Bi3Sb3Se8S, sheet by HSE06 => EA 4.88 eV
Na2CdSnS4(001) surface (I-42m, No. 121), 16.4 Å thick by HSE06@PBE => EA 5.37 eV
ZrCo6Ge6(10-11) surface (P6/mmm, No. 191), 11.5 Å thick by r²SCAN => WF 4.88 eV
CsRbTl2Cl6 (F-43m, No. 216) by PBEsol (remark: doubtful: the cell and its end members may not have kept one structure) => excess enthalpy over a mechanical mixture of Fm-3m CsTlCl3 and Fm-3m RbTlCl3 0.072 meV/atom